At the rev-vdW-DF2 level, the surface reaction MoOCl4* + SiCl3* → MoOCl3* + SiCl4* on the mixed Mo/Si-terminated (110) surface of tetragonal MoSi2 (remark: this method missed its lab check) shows an activation barrier from the separately adsorbed reactants of 0.64 eV.